Simulation summary

Calculations on BaTa₂As₂O₁₁ in R3̄m (+2.4% biaxial strain in the (11-20) plane) with CAM-B3LYP yield a calculated band gap of 7.49 eV.